Calculated properties

| Crystal | Symmetry | Case | Functional | Remark | Result |
|---|---|---|---|---|---|
| C₂Mo₃N₂Ti | #156 | neutral missing Mo atom (v_Mo) (site 1 of 3), 32-atom cell | DFT-r2SCAN | doubtful: the cell isn't fully relaxed | density of states N(E) averaged over approximately E_F ± 0.4 eV 0.469 states/eV per atom; degree of spin polarisation around E_F -10.20 %; total magnetic moment per cell 2.812 μ_B; largest on-site spin moment 0.486 μ_B |
| Al₂LaPt₃ | #63 | - | OFR2 | - | density of states N(E) averaged over approximately E_F ± 0.4 eV 0.456 states/eV per atom |
| A15 PdV₃ | - | Ru-on-Pd substitution (Ru_Pd), 1 in 8 | DFT-r2SCAN | - | density of states N(E) averaged over approximately E_F ± 0.4 eV 1.176 states/eV per atom |
| L12 Pt₃Ti | #221 | Ce-on-Ti substitution (Ce_Ti), 1 in 8 | DFT-r2SCAN | - | density of states N(E) averaged over approximately E_F ± 0.4 eV 0.954 states/eV per atom |
| AlMg₆O₈ | #225 | neutral missing O atom (v_O) (6-fold site), 60-atom cell | MS-B86bl | - | density of states N(E) averaged over approximately E_F ± 0.4 eV 0.512 states/eV per atom |
| tetragonal AlPt₃ | #127 | Mg-on-Al substitution (Mg_Al), 1 in 8 | HSE03 | - | density of states N(E) averaged over approximately E_F ± 0.4 eV 0.457 states/eV per atom |
| Bi₃In₃Se₈ | #166 | Te-on-Bi substitution (Te_Bi), 1 in 6 | r2SCAN+SOC | - | density of states N(E) averaged over approximately E_F ± 0.4 eV 0.271 states/eV per atom |
| CrGeV₆ | #200 | neutral missing Cr atom (Va_Cr), 32-atom cell | TPSS | - | density of states N(E) averaged over approximately E_F ± 0.4 eV 1.018 states/eV per atom |
| ordered Hf₂.₅Ti₀.₅CN₂ | #164 | neutral missing N atom (v_N) (site 2 of 2), 36-atom cell | DFT-r2SCAN | - | density of states N(E) averaged over approximately E_F ± 0.4 eV 0.262 states/eV per atom |
| FeCo2Ga | Fm-3m | Mo substituting for Fe, 1 in 8 | r2SCAN+rVV10 | - | density of states N(E) averaged over approximately E_F ± 0.4 eV 0.360 states/eV per atom; degree of spin polarisation around E_F 17.01 %; total magnetic moment per cell 38.24 μ_B; largest on-site spin moment 2.994 μ_B |
| AlNTi₂ | #194 | Rh-on-Al substitution (Rh_Al), 25% Rh | r2SCAN+SOC | - | density of states N(E) averaged over approximately E_F ± 0.4 eV 0.494 states/eV per atom |
| 4Ha-Se₂Ta | - | - | optB88-vdW | - | density of states N(E) averaged over approximately E_F ± 0.4 eV 0.675 states/eV per atom |
| ordered Hf₂Se₀.₅S₀.₅ | #187 | - | DFT (LDA) | - | density of states N(E) averaged over approximately E_F ± 0.4 eV 0.482 states/eV per atom |
| B₄C₂Rh₄UY | #65 | - | AM05 | - | density of states N(E) averaged over approximately E_F ± 0.4 eV 0.728 states/eV per atom; degree of spin polarisation around E_F 53.20 %; largest on-site spin moment 1.452 μ_B |
| AsOSc₂ | #166 | Ga-on-As substitution (Ga_As), 1 in 7 | MS-B86bl | - | density of states N(E) averaged over approximately E_F ± 0.4 eV 0.444 states/eV per atom |
| SrMg2In9 | P4/mmm | Au substituting for Mg, 1 in 8 | DFT (LDA) | - | density of states N(E) averaged over approximately E_F ± 0.4 eV 0.436 states/eV per atom |